monoclinic PuCeSr2O6 (P2_1/c, #14) by r²SCAN+U => mean net atomic charge of Sr from Bader analysis 1.61 e, mean net atomic charge of Ce from Bader analysis 2.35 e, mean net atomic charge of Pu from Bader analysis 2.41 e, mean net atomic charge of O from Bader analysis -1.33 e
orthorhombic WTiGe (Pnma, #62) by DFT-r2SCAN => mean net atomic charge of Ti from Bader analysis 1.32 e, mean net atomic charge of W from Bader analysis -0.15 e, mean net atomic charge of Ge from Bader analysis -1.17 e
CoRuRh2 (P4/mmm) by DFT-r2SCAN => mean net atomic charge of Co from Bader analysis 0.36 e, mean net atomic charge of Ru from Bader analysis 0.17 e, mean net atomic charge of Rh from Bader analysis -0.26 e
NbW5Mo2 (I4/mmm) by DFT-r2SCAN => mean net atomic charge of Nb from Bader analysis 0.80 e, mean net atomic charge of W from Bader analysis -0.19 e, mean net atomic charge of Mo from Bader analysis 0.07 e
monoclinic C14H17NO5 (P2_1, #4) by r²SCAN+rVV10 => mean net atomic charge of C from Bader analysis 0.22 e, mean net atomic charge of H from Bader analysis 0.06 e, mean net atomic charge of O from Bader analysis -0.91 e, mean net atomic charge of N from Bader analysis 0.43 e
triclinic VTlCsS3 (P-1, #2) by r²SCAN+rVV10 => mean net atomic charge of Cs from Bader analysis 0.82 e, mean net atomic charge of Tl from Bader analysis 0.62 e, mean net atomic charge of V from Bader analysis 1.49 e, mean net atomic charge of S from Bader analysis -0.98 e
monoclinic Sn6Pd2Ni (P2_1/c, #14) by DFT-r2SCAN => mean net atomic charge of Ni from Bader analysis -0.47 e, mean net atomic charge of Pd from Bader analysis -0.69 e, mean net atomic charge of Sn from Bader analysis 0.31 e
Ag2Ta3TeS6 (Amm2) by DFT-r2SCAN => mean net atomic charge of Ag from Bader analysis 0.36 e, mean net atomic charge of Ta from Bader analysis 1.70 e, mean net atomic charge of Te from Bader analysis 0.12 e, mean net atomic charge of S from Bader analysis -0.99 e
orthorhombic W2Y2O9 (Pbcn, #60) by DFT-r2SCAN => mean net atomic charge of Y from Bader analysis 2.25 e, mean net atomic charge of W from Bader analysis 3.10 e, mean net atomic charge of O from Bader analysis -1.19 e
La6CoGe2S14 (P3) by DFT-r2SCAN => mean net atomic charge of La from Bader analysis 1.95 e, mean net atomic charge of Co from Bader analysis 0.97 e, mean net atomic charge of Ge from Bader analysis 1.44 e, mean net atomic charge of S from Bader analysis -1.11 e
orthorhombic InKF4 (Pnma, #62) by DFT-r2SCAN => mean net atomic charge of K from Bader analysis 0.91 e, mean net atomic charge of In from Bader analysis 2.20 e, mean net atomic charge of F from Bader analysis -0.78 e
monoclinic HgCaRbBr5 (C2/c, #15) by r²SCAN+rVV10 => mean net atomic charge of Rb from Bader analysis 0.86 e, mean net atomic charge of Ca from Bader analysis 1.57 e, mean net atomic charge of Hg from Bader analysis 0.72 e, mean net atomic charge of Br from Bader analysis -0.63 e
orthorhombic Y2La2Ca3 (Cmmm, #65) by DFT-r2SCAN => mean net atomic charge of Ca from Bader analysis 0.77 e, mean net atomic charge of La from Bader analysis -0.50 e, mean net atomic charge of Y from Bader analysis -0.66 e
monoclinic WCs2Cl2F4 (C2/m, #12) by r²SCAN+U+rVV10 => mean net atomic charge of Cs from Bader analysis 0.91 e, mean net atomic charge of W from Bader analysis 2.57 e, mean net atomic charge of Cl from Bader analysis -0.69 e, mean net atomic charge of F from Bader analysis -0.75 e
orthorhombic ZrAsTe (Immm, #71) by DFT-r2SCAN => mean net atomic charge of Zr from Bader analysis 1.69 e, mean net atomic charge of As from Bader analysis -0.86 e, mean net atomic charge of Te from Bader analysis -0.83 e
triclinic C20H14N2O8 (P-1, #2) by r²SCAN+rVV10 => mean net atomic charge of C from Bader analysis 0.44 e, mean net atomic charge of H from Bader analysis 0.28 e, mean net atomic charge of O from Bader analysis -1.25 e, mean net atomic charge of N from Bader analysis -1.38 e
orthorhombic PdCaSb (Pnma, #62) by DFT-r2SCAN => mean net atomic charge of Ca from Bader analysis 1.40 e, mean net atomic charge of Pd from Bader analysis -0.82 e, mean net atomic charge of Sb from Bader analysis -0.58 e
monoclinic Tl3NaTe2 (C2/m, #12) by r²SCAN+rVV10 => mean net atomic charge of Na from Bader analysis 0.83 e, mean net atomic charge of Tl from Bader analysis 0.35 e, mean net atomic charge of Te from Bader analysis -0.94 e
orthorhombic Zn2Pd8Se (Immm, #71) by DFT-r2SCAN => mean net atomic charge of Pd from Bader analysis -0.13 e, mean net atomic charge of Zn from Bader analysis 0.54 e, mean net atomic charge of Se from Bader analysis -0.07 e
Cu3TiF8 (P1) by r²SCAN+U => mean net atomic charge of Cu from Bader analysis 1.03 e, mean net atomic charge of Ti from Bader analysis 2.57 e, mean net atomic charge of F from Bader analysis -0.71 e
Pd3Ag4Bi (I4/mmm) by DFT-r2SCAN => mean net atomic charge of Pd from Bader analysis -0.21 e, mean net atomic charge of Ag from Bader analysis 0.07 e, mean net atomic charge of Bi from Bader analysis 0.37 e
triclinic NbAg2CsBr8 (P-1, #2) by r²SCAN+rVV10 => mean net atomic charge of Cs from Bader analysis 0.87 e, mean net atomic charge of Ag from Bader analysis 0.51 e, mean net atomic charge of Nb from Bader analysis 2.14 e, mean net atomic charge of Br from Bader analysis -0.50 e
tetragonal Zn4Au4Ag (I4/m, #87) by DFT-r2SCAN => mean net atomic charge of Ag from Bader analysis 0.12 e, mean net atomic charge of Au from Bader analysis -0.47 e, mean net atomic charge of Zn from Bader analysis 0.44 e
Ag2HgGeTe2S2 (C2) by r²SCAN+rVV10 => mean net atomic charge of Ag from Bader analysis 0.31 e, mean net atomic charge of Hg from Bader analysis 0.35 e, mean net atomic charge of Ge from Bader analysis 0.93 e, mean net atomic charge of Te from Bader analysis -0.20 e, mean net atomic charge of S from Bader analysis -0.74 e
TaIr2 (C2/m) by DFT-r2SCAN => mean net atomic charge of Ta from Bader analysis 1.66 e, mean net atomic charge of Ir from Bader analysis -0.83 e
orthorhombic Sn2AlInSr3 (Imm2, #44) by DFT-r2SCAN => mean net atomic charge of Sr from Bader analysis 1.36 e, mean net atomic charge of In from Bader analysis -1.04 e, mean net atomic charge of Al from Bader analysis 0.44 e, mean net atomic charge of Sn from Bader analysis -1.74 e
Fr3PbHg2F9 (P-3m1) by DFT-r2SCAN => mean net atomic charge of Fr from Bader analysis 0.94 e, mean net atomic charge of Pb from Bader analysis 1.60 e, mean net atomic charge of Hg from Bader analysis 1.29 e, mean net atomic charge of F from Bader analysis -0.78 e
Cs2Pt3NpS6 (Fmmm) by r²SCAN+rVV10 => mean net atomic charge of Cs from Bader analysis 0.83 e, mean net atomic charge of Pt from Bader analysis 0.17 e, mean net atomic charge of Np from Bader analysis 1.98 e, mean net atomic charge of S from Bader analysis -0.69 e
CaSc5Pd6 (Cmmm) by DFT-r2SCAN => mean net atomic charge of Ca from Bader analysis 1.31 e, mean net atomic charge of Sc from Bader analysis 1.59 e, mean net atomic charge of Pd from Bader analysis -1.54 e
cubic IrRuMnNb (F-43m, #216) by DFT-r2SCAN => mean net atomic charge of Nb from Bader analysis 1.44 e, mean net atomic charge of Mn from Bader analysis 0.79 e, mean net atomic charge of Ru from Bader analysis -0.75 e, mean net atomic charge of Ir from Bader analysis -1.49 e
Fe3PtP4 (Pm) by DFT-r2SCAN => mean net atomic charge of Fe from Bader analysis 0.41 e, mean net atomic charge of Pt from Bader analysis -0.32 e, mean net atomic charge of P from Bader analysis -0.23 e
triclinic VTi6O12 (P-1, #2) by r²SCAN+U => mean net atomic charge of Ti from Bader analysis 2.22 e, mean net atomic charge of V from Bader analysis 1.99 e, mean net atomic charge of O from Bader analysis -1.28 e